Simulation summary

Compound, Space group, Case, Functional, Result
Co2 Pd1 Pt1, Pmmm, -, PET-OMat-S (machine-learned potential), average volume per atom 13.4 Å³/atom
Hf1 S4 Sn1, P3m1, "In_Hf defect, 1 of 4 replaced", r²SCAN+D3(BJ), substitution energy 4.99 eV